According to harmonic transition-state theory on r2SCAN+rVV10//rev-vdW-DF2, the reaction Co(PF3)* → Co* + PF3* on Al/Co-terminated CoAl(110) (remark: the same calculation in rev-vdW-DF2 missed its lab check on barriers; the energy of spin polarization is rev-vdW-DF2's; the saddle has no imaginary mode on a rigid slab; may be too high, as its change with spin is borrowed; an earlier saddle may be higher; the saddle is mainly another motion than the bond's breaking; the slab's lower magnetic state isn't used) has a base-10 logarithm of the forward reaction rate constant in s⁻¹ at 200 °C of 12.3, a base-10 logarithm of the forward reaction rate constant in s⁻¹ at 300 °C of 12.3 and a base-10 logarithm of the forward reaction rate constant in s⁻¹ at 400 °C of 12.3.

At the harmonic transition-state theory on RPBE//rev-vdW-DF2 level, the elementary step PF₂O* + * → PF₂* + O* on Rh(111) shows a base-10 logarithm of the forward reaction rate constant in s⁻¹ at 200 °C of -4.0, a base-10 logarithm of the forward reaction rate constant in s⁻¹ at 300 °C of -1.1, a base-10 logarithm of the forward reaction rate constant in s⁻¹ at 400 °C of 0.9 and a log10 kb (s⁻¹ per site, unit coverages) at 300 °C of 2.0.

At the harmonic transition-state theory on optB88-vdW//rev-vdW-DF2 level, Ir(PF₃)₃(a) → Ir(PF₃)₂(a) + PF₃(a) on the iridium (111) surface (remark: the same calculation in rev-vdW-DF2 missed its lab check on barriers; no saddle, as the path falls straight to the products) shows a base-10 logarithm of the forward reaction rate constant in s⁻¹ at 200 °C of 11.1, a base-10 logarithm of the forward reaction rate constant in s⁻¹ at 300 °C of 11.3, a base-10 logarithm of the forward reaction rate constant in s⁻¹ at 400 °C of 11.4 and a log10 kb (s⁻¹ per site, unit coverages) at 300 °C of 8.8.

According to harmonic transition-state theory on RPBE//rev-vdW-DF2, the elementary step CH₃I* + * → CH₃* + I* on Mo(110) has a base-10 logarithm of the forward reaction rate constant in s⁻¹ at 200 °C of 9.8, a base-10 logarithm of the forward reaction rate constant in s⁻¹ at 300 °C of 10.4, a base-10 logarithm of the forward reaction rate constant in s⁻¹ at 400 °C of 10.8, a log10 kb (s⁻¹ per site, unit coverages) at 300 °C of -5.9 and a common logarithm of the reaction probability per molecule striking the surface from the gas at 300 °C of -0.4.

According to harmonic transition-state theory on rev-vdW-DF2, the reaction Ru(dmbd)(CO)3* + O* → Ru(CO)3* + CH3C(CH2)C(CH2)(CH3)O* on Ru(0001) precovered with 7.5 O per nm² (1.59 nm² cell, dmbd: 2,3-dimethylbutadiene) (remark: this method missed its lab check on clean surfaces' barriers; an adsorbed state may be short-lived; the barrier may be too high, as the path starts above the reactants' lowest state; only an estimate, as no saddle converged; may be too fast, as any rise to the separated fragments isn't counted) has a log10 of the forward rate constant in site⁻¹ s⁻¹ at 200 °C and unit coverages of -15.8, a log10 of the forward rate constant in site⁻¹ s⁻¹ at 300 °C and unit coverages of -10.7 and a log10 of the forward rate constant in site⁻¹ s⁻¹ at 400 °C and unit coverages of -7.1.

According to harmonic transition-state theory on r2SCAN+rVV10//rev-vdW-DF2, the elementary step CH₃CC* → CH₂CC* + H* at the Al/Sc-terminated (111) surface of Al₃Sc (remark: the same calculation in rev-vdW-DF2 missed its lab check on barriers) has a base-10 logarithm of the forward reaction rate constant in s⁻¹ at 200 °C of 2.8, a base-10 logarithm of the forward reaction rate constant in s⁻¹ at 300 °C of 4.7, a base-10 logarithm of the forward reaction rate constant in s⁻¹ at 400 °C of 6.0 and a log10 kb (s⁻¹ per site, unit coverages) at 300 °C of 6.5.

According to harmonic transition-state theory on RPBE//rev-vdW-DF2, the reaction Ti(CH3CH(CH2)CH3)CpCl2* + H* → TiCpCl2* + CH3CH(CH3)CH3* on Al-terminated γ-TiAl(110) (remark: the barrier may be far too high, as the path may not begin at the reactant's lowest pose) has a log10 of the forward rate constant in site⁻¹ s⁻¹ at 200 °C and unit coverages of 0.4, a log10 of the forward rate constant in site⁻¹ s⁻¹ at 300 °C and unit coverages of 2.7 and a log10 of the forward rate constant in site⁻¹ s⁻¹ at 400 °C and unit coverages of 4.3.

At the harmonic transition-state theory on rev-vdW-DF2 level, CH₃N(C)CH₂CCH(a) → CH₃N(C)CH₂C(a) + CH(a) on the nickel (111) surface (remark: this method missed its lab check on barriers) shows a base-10 logarithm of the forward reaction rate constant in s⁻¹ at 200 °C of 0.9, a base-10 logarithm of the forward reaction rate constant in s⁻¹ at 300 °C of 3.0, a base-10 logarithm of the forward reaction rate constant in s⁻¹ at 400 °C of 4.5 and a log10 kb (s⁻¹ per site, unit coverages) at 300 °C of 6.4.